First-principles data

elementary step HCOOH* → COOH* + H* on C₂H₅-covered Ru(101̄5) with 5.9 preadsorbed C₂H₅ per nm², surface cell area 1.35 nm² by r²SCAN+rVV10//rev-vdW-DF2 (remark: the same calculation in rev-vdW-DF2 missed its lab check on clean surfaces' barriers; the layer rearranges into a higher form than its reference, and a lower one may exist; the layer has a lower arrangement that the search missed; the search may have missed a lower arrangement of the layer) → activation barrier from the adsorbed reactant 0.61 eV
CoFe (Pm3̄m, #221), under (110)[11̄1] shear, all other stress components relaxed by PBEsol → strain normal to the plane (at 17.5% shear strain) 1.5 %, strain normal to the plane (at 19.2% shear strain) 1.7 %, strain normal to the plane (at 21% shear strain) 1.9 %
an antiparallel bilayer of GaSe-type AlS with its upper layer shifted 5/6 of the cell's long diagonal from AbbA AccA stacking, sites lettered from the bottom, anions in capitals, AbbA BaaB is at 1/3 by r²SCAN+rVV10 (remark: not checked against measurements) → energy relative to AbbA BaaB stacking 35.67 meV per unit cell, interlayer spacing between the facing atomic planes 3.580 Å
amorphous In-Ga-Zn oxide (In:Ga:Zn = 2:3:1), O atom (bonded to 1 In, 2 Ga and 1 Zn; 3.55 Å from the defect) at interstitial H (charge +1; as a hydroxyl; nearest metals Ga at 2.3 Å, Zn at 2.5 Å, In at 2.6 Å, Ga at 3.0 Å and In at 3.2 Å) by r2SCAN (remark: not checked against measurements; a learned potential made the glass; without the cell's charged background, about 0.2 eV higher per unit of positive charge; with the core hole its sign may differ) → initial-state O 1s binding-energy shift (relative to its element's mean in the defect-free film) 0.10 eV, initial-state O 1s binding-energy shift (relative to the same atom without the defect) -0.14 eV
5-layer stack of InSe in AbbA CaaC BccB CaaC AbbA stacking, atomic planes listed from the bottom, A/B/C for anions and a/b/c for cations by HSE06 on r²SCAN+rVV10 geometries (remark: not checked against measurements) → theoretical band gap 1.4 eV
gaseous BiS, name: bismuth monosulfide by binary-encounter-Bethe (BEB) theory on G0W0 levels//ωB97X-D3(BJ) (remark: this method missed its lab check) → peak total electron-impact ionization cross section 9.94 Å²
wurtzite ZnO (P63mc), Sr on Zn's site, neutral, 1e20 defects/cm³ by PBEsol (partly with r²SCAN force constants) + T-matrix and Boltzmann transport (remark: the same calculation in r2SCAN missed its lab check) → lattice thermal conductivity at 300 K (perpendicular to c) 28.6 W/(m K), lattice thermal conductivity at 300 K (along c) 30.8 W/(m K)
Zn-doped tetragonal (P42/nmc) ZrO₂ with Zn on 3.12% of cation sites and compensating vacancies on 1.56% of O sites, on a (111) polar-phase template at -2% epitaxial strain, in its own energetically favored orientation, one Zr₃₁ZnO₆₃ quasirandom configuration by r²SCAN+rVV10 → mean bond length of Zn 1.989 Å